Computed values

At the r2SCAN+rVV10 level, Bi6 cluster on Ir(111) (minimum-energy piled-up or vertical arrangement) shows a shortest Bi-Bi distance in the cluster of 2.74 angstrom, a distance to the nearest surface Ir atom of 2.64 angstrom, a net atomic charge summed over the cluster, Bader method of 1.84 e, a cluster net spin magnetic moment from Hirshfeld analysis of 0.0 μ_B and an adhesion energy of the cluster to the support, without cluster relaxation energy (positive = attractive) of 10.57 eV.